Calculated properties

We ran PBEsol on HSE06 geometries on interstitial O (charge -2; 6.5 Å into the amorphous InGa3Zn2O8 from the interface; nearest its centre are O at 0.0 Å, Ga at 1.9 Å and Zn at 2.0 Å) in a stack of a-Al<sub>2</sub>O<sub>3</sub> on a-InGa<sub>3</sub>Zn<sub>2</sub>O<sub>8</sub> (remark: atoms' shifts narrowly missed their lab check; one small model of the interface; includes a wider rearrangement of the stack; atoms move off their sites) and found that its initial-state O 1s binding-energy shift caused by the defect (one atom 3.0 Å from the defect's centre, the 4th highest in value of 4 sorts there) is -1.21 eV, its defect-induced initial-state O 1s binding-energy shift for one atom 3.0 Å from the defect center (3rd highest value among 4 site types at that distance) is -0.61 eV, its initial-state ΔBE(O 1s) due to the defect (single atom, 2nd highest ΔBE of 4 site types 3.0 Å from defect center) is -0.49 eV, its defect-induced O 1s BE shift without final-state effects (one atom 3.0 Å from the defect center, maximum signed value of the 4 site types there) is -0.31 eV, its change in initial-state O 1s binding energy caused by the defect at one atom 3.1 Å from its centre is -0.71 eV and its change in initial-state O 1s binding energy caused by the defect at one atom 3.3 Å from its centre is -0.30 eV.

When an O vacancy (charge 0; 1.5 Å into the amorphous GeO2 from the interface; nearest its centre are Ge at 1.4 Å, Ge at 1.5 Å and O at 2.4 Å) in a stack of GeO<sub>2</sub>-on-germanium system with (001) substrate orientation is calculated with PBEsol on HSE06 geometries (remark: atoms' shifts narrowly missed their lab check; one small model of the interface), the change in initial-state O 1s binding energy caused by the defect at one atom 4.1 Å from its centre is -0.01 eV, the change in Ge 2p binding energy on introducing the defect (initial-state model, single atom, lower in value of 2 kinds of site 4.2 Å from the defect centre) is -0.10 eV, the initial-state ΔBE(Ge 2p) due to the defect (single atom, higher ΔBE of 2 site types 4.2 Å from defect center) is -0.04 eV and the change in initial-state Ge 2p binding energy caused by the defect at one atom 4.3 Å from its centre is -0.05 eV.

We ran PBEsol on HSE06 geometries on an N vacancy (charge -1; 1.3 Å into the GaN from the interface at the Ga face (0001) of GaN; nearest its centre are O at 0.3 Å, Ga at 2.0 Å and Ga at 2.0 Å) in a stack of SiO<sub>2</sub> on polar-face GaN (remark: atoms' shifts narrowly missed their lab check; one small model of the interface; atoms move off their sites) and found that its change in initial-state O 1s binding energy caused by the defect at one atom 0.3 Å from its centre is 1.45 eV, its defect-induced initial-state Ga 2p binding-energy shift averaged over 2 atoms 2.0 Å from the defect center (lower-valued of 2 site types at that distance) is -0.32 eV, its initial-state ΔBE(Ga 2p) due to the defect (single atom, higher ΔBE of 2 site types 2.0 Å from defect center) is -0.20 eV, its change in initial-state Ga 2p binding energy caused by the defect at one atom 2.3 Å from its centre is -1.68 eV, its change in initial-state O 1s binding energy caused by the defect at one atom 3.0 Å from its centre is -1.50 eV and its change in N 1s binding energy on introducing the defect (initial-state model, single atom, lower in value of 2 kinds of site 3.1 Å from the defect centre) is -0.80 eV.

We ran PBEsol on HSE06 geometries on an O vacancy (charge 0; 1.7 Å into the amorphous Al2O3 from the interface; nearest its centre are O at 1.6 Å, Al at 1.7 Å and Al at 1.9 Å) in a stack of cation-terminated In<sub>0.5</sub>Ga<sub>0.5</sub>As(001) capped with Al<sub>2</sub>O<sub>3</sub> (remark: atoms' shifts narrowly missed their lab check; one small model of the interface; the alloy is an ordered stand-in; includes a wider rearrangement of the stack; its carriers may lie in a trap of the stack's own) and found that its change in initial-state O 1s binding energy caused by the defect at one atom 3.3 Å from its centre is 0.17 eV, its change in O 1s binding energy on introducing the defect (initial-state model, single atom, lower in value of 2 kinds of site 3.6 Å from the defect centre) is -0.08 eV, its initial-state ΔBE(O 1s) due to the defect (single atom, higher ΔBE of 2 site types 3.6 Å from defect center) is 0.80 eV, its change in initial-state Al 2p binding energy caused by the defect at one atom 3.6 Å from its centre is 0.42 eV and its change in initial-state O 1s binding energy caused by the defect at one atom 3.7 Å from its centre is 0.76 eV.

We ran PBEsol on HSE06 geometries on a Si dangling bond (backed by three Si) with added O (charge -1; 0.1 Å into the amorphous HfO2 from the interface; nearest its centre are O at 0.8 Å, Si at 0.8 Å and Si at 2.5 Å) in a stack of HfO<sub>2</sub>-on-silicon system with (001) substrate orientation (remark: atoms' shifts narrowly missed their lab check; one small model of the interface) and found that its change in O 1s binding energy on introducing the defect (initial-state model, single atom, lower in value of 2 kinds of site 3.2 Å from the defect centre) is -0.38 eV, its initial-state ΔBE(O 1s) due to the defect (single atom, higher ΔBE of 2 site types 3.2 Å from defect center) is -0.30 eV, its change in initial-state Si 2p binding energy caused by the defect at one atom 3.7 Å from its centre is -0.10 eV, its change in initial-state O 1s binding energy caused by the defect at one atom 3.9 Å from its centre is -0.07 eV, its change in initial-state O 1s binding energy caused by the defect at one atom 4.0 Å from its centre is -0.13 eV and its change in initial-state Hf 4f binding energy caused by the defect at one atom 4.0 Å from its centre is -0.20 eV.

We ran PBEsol on HSE06 geometries on a Si dangling bond (backed by two N and one O) with As in place of the Si (charge 0; 0.4 Å into the amorphous Si3N4 from the interface; nearest its centre are As at 0.0 Å, O at 1.8 Å and N at 1.8 Å) in a stack of SiO<sub>2</sub>-covered Si<sub>3</sub>N<sub>4</sub> (remark: atoms' shifts narrowly missed their lab check; one small model of the interface) and found that its change in initial-state O 1s binding energy caused by the defect at one atom 1.8 Å from its centre is 0.00 eV, its change in initial-state N 1s binding energy caused by the defect at one atom 1.8 Å from its centre is 0.35 eV, its change in initial-state N 1s binding energy caused by the defect at one atom 2.0 Å from its centre is 0.06 eV, its change in initial-state Si 2p binding energy caused by the defect at one atom 2.6 Å from its centre is -0.14 eV, its change in initial-state Si 2p binding energy caused by the defect at one atom 2.9 Å from its centre is -0.09 eV and its change in initial-state Si 2p binding energy caused by the defect at one atom 3.0 Å from its centre is -0.08 eV.

We ran PBEsol on HSE06 geometries on an N vacancy (charge 0; spin moment 1 μB; 3.0 Å into the amorphous Si4O5N2 from the interface; nearest its centre are O at 0.2 Å, Si at 1.6 Å and Si at 1.8 Å) in a stack of Si4O5N2 on Si(001) (remark: atoms' shifts narrowly missed their lab check; one small model of the interface; atoms move off their sites) and found that its change in initial-state O 1s binding energy caused by the defect at one atom 0.2 Å from its centre is 0.05 eV, its change in initial-state Si 2p binding energy caused by the defect at one atom 1.6 Å from its centre is -0.14 eV, its change in initial-state Si 2p binding energy caused by the defect at one atom 1.8 Å from its centre is 0.05 eV, its change in initial-state N 1s binding energy caused by the defect at one atom 2.6 Å from its centre is 0.21 eV, its change in initial-state O 1s binding energy caused by the defect at one atom 2.6 Å from its centre is 0.06 eV and its change in initial-state O 1s binding energy caused by the defect at one atom 2.7 Å from its centre is 0.05 eV.